Computed values

The B_C-Be_C associate in cubic diamond (C) (charge -1, atom: B with 3 C at 1.53 Å and 1 Be at 2.02 Å, part of the defect) was studied in r2SCAN ΔSCF (remark: such values missed their lab check, which had only other elements; one k-point can split like atoms by about 0.3 eV), where its B 1s BE shift due to initial-state effects, relative to the B-on-C defect at q = -1 equals 2.06 eV.